Au₂Be in I4/mmm, #139; RPBE + Boltzmann transport (remark: the same calculation in r2SCAN missed its lab check); λa at 295 K, electron mean free path from (ρλ)_a/ρph,a 9.80 nm; λc at 295 K, electron mean free path from (ρλ)_c/ρph,c 9.92 nm; current-weighted electron MFP along a at 295 K 10.4 nm; current-weighted electron MFP along c at 295 K 10.2 nm
ZB InAs, As-site P (P_As), neutral; HSE06; P self-force constant (same in all directions) 10.0 eV/Å²
the reaction CH2C* → CH2* + C* on Pt(111); optB88-vdW//rev-vdW-DF2 (remark: the same calculation in rev-vdW-DF2 missed its lab check); activation energy from the adsorbed reactant 2.09 eV
gas-phase ion-pair formation e⁻ + HfCp2H2 → HfCp2H⁺ + H⁻ + e⁻; B2GP-PLYP-D3(BJ)//ωB97X-D3(BJ) (remark: not checked against measurements); 0 K thermochemical threshold energy 8.23 eV
Si–Si bond rupture in aqueous medium with F⁻ as the etching species (silicon represented by the cluster Si(SiH₃)₂(OH)–SiH₃), 4 further explicit waters, etchant at 1 mol/L, associative path; LC-ωPBE-D3(BJ)/SMD//B3LYP-D4 (remark: this method missed its lab check); overall free-energy barrier ΔG‡ (25 °C, largest climb from the reactants or any earlier minimum) 88.1 kJ mol⁻¹; common logarithm of the transition-state theory (TST) rate per bond per second in 1 molar etchant at 25 °C -2.6
p(2×2) asymmetric-dimer reconstruction of clean Si(100), intact adsorbed SiH3(NMe2), coverage 0.85 per nm²; r2SCAN on r2SCAN+rVV10 geometries (remark: at best metastable, as a reacted form is lower); adsorption-induced vacuum level shift ΔE_vac (relative to the surface without adsorbate) -1.02 eV
cubic zinc-blende GaN with 16.7% of the cations substituted by Er, stress-free, one quasi-random Ga40Er8N48 cell; HSE06 on r2SCAN+rVV10 geometries (remark: this method missed its lab check; 4f levels left out); theoretical band gap (counting any defect levels) 3.1 eV
splitting of the silicon–nitrogen bond of Si(OH)₂-NH in the Si(OH)₂NH(SiH₂NH)₃ ring, a molecular model of silicon nitride, through H₃O⁺-mediated acid hydrolysis in water, 3 further explicit waters, etchant at 1 mol/L, associative path; ωB97M-V/C-PCM//B3LYP-D4 (remark: this method missed its lab check); Gibbs free energy of the reactant complex relative to the separated reactants at 25 °C 10.4 kJ mol⁻¹; Gibbs energy of activation Δ‡G for TS1 measured from the isolated reactants (formation of the Si-O bond, 25 °C) 38.6 kJ mol⁻¹; free energy of intermediate 1 (adduct) at 25 °C with respect to the separated reactants 37.7 kJ mol⁻¹; Gibbs energy ΔG of the 2nd intermediate (addition complex) relative to the infinitely separated reactants at 25 °C 37.4 kJ mol⁻¹; relative Gibbs energy of the post-reaction complex (25 °C, separated reactants as zero) -39.5 kJ mol⁻¹